With DFT-LDA, we obtain for a V$_{\mathrm{In}}^{0}$ center (site 1 of 3) in AlIn$_6$PAs$_6$ [Imm2, no. 44] (28-atom cell) (remark: doubtful) a total spin magnetic moment of the cell of 0.000 Bohr magnetons and a maximum spin magnetic moment on a single atom of 0.000 Bohr magnetons. With DFT (PBEsol), we obtain for an Al$_{\mathrm{Se}}$ center in Cs$_2$SeF$_2$Cl$_4$ [I4/mmm, no. 139] (1 in 4) (remark: doubtful: the moment doesn't fit the electron count, so bands are partly filled on this k-mesh) a total spin magnetic moment of the cell of 0.590 Bohr magnetons and a maximum spin magnetic moment on a single atom of 0.062 Bohr magnetons. With r2SCAN meta-GGA, we obtain for a V$_{\mathrm{Ca}}^{0}$ center in ordered Ba$_{0.75}$Ca$_{0.25}$Se [P4/mmm, no. 123] (32-atom cell) (remark: doubtful: the moment doesn't fit the electron count, so bands are partly filled on this k-mesh) a total spin magnetic moment of the cell of 1.577 Bohr magnetons and a maximum spin magnetic moment on a single atom of 0.132 Bohr magnetons. With AM05, we obtain for Ir substituting for Ta in Ba2LaTaO6 [R-3] (1 in 4) a total spin magnetic moment of the cell of 1.998 Bohr magnetons and a maximum spin magnetic moment on a single atom of 1.117 Bohr magnetons. Calculations on a Co$_{\mathrm{Au}}$ center in Au [Im$\bar{3}$m, no. 229] (1 in 32) with BEEF-vdW (remark: doubtful) yield a total spin magnetic moment of the cell of 1.438 Bohr magnetons. With HSE06 hybrid DFT, we obtain for a Na$_{\mathrm{Cu}}$ center in Al$_2$CuO$_4$ spinel (1 in 4) a total spin magnetic moment of the cell of 4 Bohr magnetons and a maximum spin magnetic moment on a single atom of 0.892 Bohr magnetons. With r2SCAN meta-GGA, we obtain for a Li$_{\mathrm{i}}^{0}$ center in MnLiCsTe$_2$ [I$\bar{4}$m2, no. 119] (45-atom cell) (remark: not the ground state) a total spin magnetic moment of the cell of 44 Bohr magnetons and a maximum spin magnetic moment on a single atom of 4.522 Bohr magnetons. With r2SCAN meta-GGA, we obtain for an Ag$_{\mathrm{Cd}}$ center in Zn$_2$CdSe$_3$ [I$\bar{4}$m2, no. 119] (1 in 5) (remark: doubtful: the moment doesn't fit the electron count, so bands are partly filled on this k-mesh) a total spin magnetic moment of the cell of 0.852 Bohr magnetons and a maximum spin magnetic moment on a single atom of 0.114 Bohr magnetons.